DFT results

Formula & Case & Theory & Remark & C_Q(⁶⁷Zn) [MHz] & Quadrupole asymmetry parameter η \\
\hline
amorphous InGaZnO4 generated with a cooling rate of 270 K/ps & Zn atom (bonded to 5 O at 1.98 to 2.33 Å), undefected host, quenched structure no. 6 & r2SCAN & such values missed their lab check; a learned potential made the glass & 33.4 & 0.27 \\